Formula; Space group; Method; Result
GdAu3Al7; R-3c; r²SCAN; "gadolinium electric field gradient (Vzz) 3.50 ×10²¹ V/m²; EFG asymmetry parameter η at the Gd site 0.03; Gd NQCC (absolute value) 108 MHz; frequency of the uppermost Gd NQR line 53.8 MHz"
LaCsP4O12; P21; r²SCAN; "mean Cs Bader volume 38.4 Å3; mean La Bader volume 18.1 Å3; mean P Bader volume 2.9 Å3; mean O Bader volume 17.2 Å3"